When monoclinic NiMnSc$_{2}$O$_{6}$ in P2$_{1}$/c, no. 14 is calculated with HSE06, the total magnetic moment per atom is 0.5 μB per atom.

We ran r²SCAN on tetragonal Ni$_{8}$W in I4/mmm, no. 139 and found that its volume per atom is 11 Å^3/atom.

When kesterite ZnAg$_{2}$SiS$_{4}$ is calculated with PBEsol (remark: without LO-TO splitting), the highest optical phonon frequency at Γ is 486 cm⁻¹.

When monoclinic Sb$_{2}$Se in C2/m, no. 12 is calculated with optB88-vdW (remark: doubtful: it includes the strain energy of another functional's geometry), the formation energy is 0.0 eV atom⁻¹.

When a sheet of SnMgSSe (+0.75% biaxial strain in its plane) is calculated with PBEsol, the lowest optical phonon frequency at Γ (imaginary shown as negative) is 31.40 cm⁻¹.

We ran HSE12 on tetragonal Al$_{2}$NiRu in P4/mmm, no. 123 and found that its mean density of states in a window of roughly ±0.2 eV centred on E$_{F}$ is 0.185 states/eV per atom, its ⟨v$_{F}$⟩ is 8.859 10⁵ m/s, its Hill-averaged shear modulus G$_{H}$ is 119.4 GPa, its modulus of elasticity (Hill average) is 297.6 GPa, its elastic stiffness c11 is 346.8 GPa and its elastic stiffness c12 is 134.1 GPa.

When cyclodecasulfur (elemental sulfur) in C2/c, no. 15 is calculated with rev-vdW-DF2, the calculated band gap is 1.8 eV. Measurements on S (Fddd) find a band gap of 2.5 eV.

When hexagonal SnCdCa in P6$_{3}$/mmc, no. 194 is calculated with SG4, the mean density of states in a window of roughly ±0.2 eV centred on E$_{F}$ is 0.278 states/eV per atom.

We ran r²SCAN+rVV10 on ZrTiPd2Si4 in Pm (+1.5% biaxial strain in the (001) plane, other dimensions held) and found that its mean density of states in a window of roughly ±0.2 eV centred on E$_{F}$ is 0.388 states/eV per atom.

We ran r²SCAN on rhombohedral ordered Hg$_{0.4}$Cd$_{0.6}$Se in R3m, no. 160 (at the lattice parameters of Hg$_{2}$Zn$_{3}$Se$_{5}$) and found that its average nearest-neighbor distance is 2.539 Å and its mean Cd-site bond distance (CN = 4) is 2.538 Å.

We ran vdW-DF-cx on VS2 in R3m (remark: doubtful: it includes the strain energy of another functional's geometry) and found that its formation energy is -1.2 eV atom⁻¹.

When monoclinic C$_{6}$HBr$_{2}$N$_{3}$O$_{6}$ in C2, no. 5 (at 1.5 GPa) is calculated with r²SCAN, the calculated minimum direct band gap is 2.688 eV.